formula & system & functional & boron–iodine distance [Å] \\
\hline
gaseous BI⁻ & doublet, anion of: boron monoiodide & ωB97X-D3(BJ) & 2.370 \\